* α-cristobalite SiO2(101) with 4.9 NH2 per nm², etch step (*O)2SiF2 + HF(g) + HF(g) → (*O)SiF3 + *OH + HF(g) (HF breaking the Si-O back bond, with a second HF as the proton's relay; once the site has reacted with 1 HF), 1.63 nm² surface cell: rev-vdW-DF2//r²SCAN+rVV10 (remark: not checked against measurements; a better way to the gas may need less; the surface is metastable, as it has a lower form) desorption energy of the gaseous product 0.46 eV